Computed values

* Ti3O (P-31c): DFT (r2SCAN) mean linear thermal expansivity at 100 K 2.6 ppm/°C, mean linear thermal expansivity at 200 K 5.9 ppm/°C, mean linear thermal expansivity at room temperature 7.3 ppm/°C, mean linear thermal expansivity at 400 K 8.0 ppm/°C, mean linear thermal expansivity at 500 K 8.4 ppm/°C, mean linear thermal expansivity at 700 K 8.7 ppm/°C [experiment: Ti3O (phase not stated): linear thermal expansion coefficient 3.3 10⁻⁶/K (293 to 373 K)]
* zirconium nickel phosphide (ZrNi2P2) (I4/mmm): DFT (r2SCAN) first-neighbor distance r(Ni–P) 2.23 Å, first-neighbor distance r(Zr–P) 2.84 Å
* intermetallic BaMg2Au2 (I4/mmm): DFT (r2SCAN) resistivity temperature coefficient α at room temperature 0.35 % per K, volume resistivity at 77 K 3.0 micro-ohm cm, 8 nm wire resistivity at room temperature along the best of three axes 26 micro-ohm cm, electronic mean free path λ at room temperature weighted by contribution to the current 12 nm, Drude relaxation time at room temperature 15 fs, Wiedemann–Franz electronic thermal conductivity at room temperature 50 W m-1 K-1
* BaSrMnSe3 (Pnma): r²SCAN+rVV10 vibrational free energy at 50 K 22 meV atom⁻¹, vibrational free energy at 100 K 16 meV atom⁻¹, vibrational free energy at 200 K -9 meV atom⁻¹, vibrational free energy at 298 K -46 meV atom⁻¹, vibrational free energy at 600 K -204 meV atom⁻¹, vibrational free energy at 1000 K -472 meV atom⁻¹
* strontium calcium zinc fluoride (SrCa2ZnF8) (P2/m): DFT (r2SCAN) optical permittivity ε_opt 2.27, ionic part of the relative permittivity 8.46, RI 1.51, birefringence 0.014, reflectivity below the band gap 0.041, optical polarizability 11.4 Å³ per formula unit
* SrCuPS4 (I-4): r²SCAN and r²SCAN+rVV10 (remark: signs depend on the cell's orientation) r51^el 5.36 pm/V, r13^el 4.59 pm/V, r41^el 2.07 pm/V, r63^el 1.78 pm/V
* LaBiCu2O2S2 (P4mm): DFT (r2SCAN) (remark: signs depend on the cell's orientation) second-order NLO tensor element d31 75.2 pm/V, second-order NLO tensor element d33 -47.3 pm/V
* hafnium titanium oxide (HfTi2O6) (C2/m), electrons: r²SCAN + spin-orbit coupling thermoelectric power (TEP) at 600 K with doping of 1e+18 per cubic centimetre -703 μV K⁻¹, thermoelectric power (TEP) at 600 K with doping of 1e+19 per cubic centimetre -505 μV K⁻¹, thermoelectric power (TEP) at 600 K with doping of 1e+20 per cubic centimetre -311 μV K⁻¹, thermoelectric power (TEP) at 600 K with doping of 1e+21 per cubic centimetre -137 μV K⁻¹